crystal & space group & case & method & remark & result \\
\hline
amorphous In-Ga-Zn oxide (In:Ga:Zn = 1:1:4) & - & In atom (bonded to 5 O; 3.74 Å from the defect) at an O vacancy (charge 0; the missing O was bonded to 1 In and 3 Zn; nearest metals Zn at 1.5 Å, Zn at 1.6 Å, Zn at 1.6 Å, In at 2.4 Å and Zn at 3.6 Å) & r²SCAN & such values missed their lab check, which had only other elements; a learned potential made the glass & ¹¹⁵In quadrupolar coupling constant C_Q 154 MHz; quadrupolar asymmetry 0.85 \\
platinum dialuminide (PtAl2) & Fm-3m & unsupported (100) film with a thickness of 1.08 nm, made, 7 atomic layers, Al-terminated on both sides, T = 300 K, transport along [011] & PBEsol + non-self-consistent spin-orbit coupling on rescaled r²SCAN geometries & not checked against measurements & width-normalized ballistic conductance 7.13 G₀/nm; ballistic electrical conductance divided by cross-section area 0.511 ×10¹⁵ S/m²; area-normalized ballistic conductance relative to bulk 0.597; relative conductivity σ/σ_bulk (constant-τ approximation, same τ for both) 0.433 \\
interstitially incorporated Ni in H-containing amorphous SiBCN (8% H) & - & q = +1 e, Fermi level in mid-gap, arithmetic mean over the global-minimum sites of the cells & DD-PBE0 on r²SCAN geometries & not checked against measurements; the glass is a bond-switching model; the guest binds to a flaw of the glass in some cells; charge or spin leaves the guest in some cells; the glass settled further in some cells & solution energy referenced to the isolated Ni atom -3.24 eV \\
amorphous multicomponent oxide with In, Ga and Zn cations in a mole ratio of 1:3:6 & - & Zn atom (bonded to 4 O; 2.77 Å from the defect) at interstitial H (charge +1; as a hydroxyl; nearest metals Zn at 2.3 Å, Zn at 2.4 Å, Zn at 2.8 Å, Zn at 2.9 Å and In at 2.9 Å) & r²SCAN & not checked against measurements; a learned potential made the glass; without the cell's charged background, about 0.2 eV higher per unit of positive charge; with the core hole its sign may differ & initial-state Zn 1s core-level shift (CLS) from the mean Zn binding energy in the defect-free film 0.34 eV; initial-state ΔBE(Zn 1s) vs. the same atom without the defect 0.28 eV \\
amorphous In2O3 & - & O atom (bonded to 5 In; 2.77 Å from the defect) at interstitial H (charge -1; as H on metal; nearest metals In at 1.8 Å, In at 2.0 Å, In at 2.9 Å, In at 3.1 Å and In at 3.1 Å) & HSE06 on r²SCAN geometries & such values missed their lab check; a learned potential made the glass; usually not the lowest form at this charge; includes a lasting rearrangement of the glass; the sign means little, as η is near 1 & ¹⁷O quadrupolar coupling constant C_Q -1.20 MHz \\
diamond-cubic Ge & Fd-3m & B on Ge's site next to interstitial O, at the measured lattice, charge -1, C1 but nearly Cs symmetry, local vibrational mode: the highest of 5, shared by the defect's O and B & r²SCAN & - & KE(defect O)/KE(mode) 0.53; KE(defect B)/KE(mode) 0.47; angular deviation from ⟨111⟩ of the motion of the oxygen atom in the defect 8 ° \\
product-side complex on the gas-phase ligand-exchange pathway from CoCl2 + AlH(CH3)2 to CoHCl + Al(CH3)2Cl & - & S = 3/2 & PBE0-D3(BJ)//ωB97X-D3(BJ) & not checked against measurements & ΔH_298 with respect to the isolated reactants -167.3 kJ mol⁻¹ \\
Mo(110), with half a layer of O in threefold hollows (2×1) & - & Cl atom (bonded to Hf, and to 2 Mo of the surface) of intact adsorbed HfCp2Cl2, coverage 0.89 per nm² & PBEsol ΔSCF on r²SCAN+rVV10 geometries & not checked against measurements & core-level Cl 2p3/2 binding-energy shift (relative to Cl bonded to Hf in gaseous HfCp2Cl2, after adding the adsorbate-free surface's work function) -0.12 eV \\